Calculated properties

ZrW2 (111) deposited on Mg (0001)
functional: r2SCAN+rVV10
ideal work of separation (W_sep): 3.64 J m-2
minimum atom–atom distance between film and substrate: 2.92 Å
Φ(ZrW2) − Φ(Mg): 1.13 eV

I41/amd WB(001) on Cmc21 Cs2S3(010)
functional: r2SCAN+rVV10 with HSE06 band edges
remark: this method failed a lab check: a barrier's change between two metals on one substrate
Schottky barrier to the conduction band: 1.41 eV
Schottky barrier to the valence band: 1.01 eV